cubic magnesium zinc indium oxide (MgZnIn₄O₈) [#216]
functional: SevenNet-0+D3(BJ) (machine-learned potential)
arithmetic mean of the Voigt and Reuss shear moduli: 48.42 GPa
aggregate Young's modulus Y (VRH): 130.1 GPa
second-order elastic constant C11: 187.9 GPa
second-order elastic constant C12: 113.7 GPa
second-order elastic constant C44: 57.85 GPa
Voigt-Reuss-Hill Poisson ratio ν_VRH: 0.343